DFT results

optB88-vdW gives Mg₂TiPd₉ in P4/mmm, no. 123 a density of states within about 0.4 eV of the Fermi level of 0.832 states/eV per atom.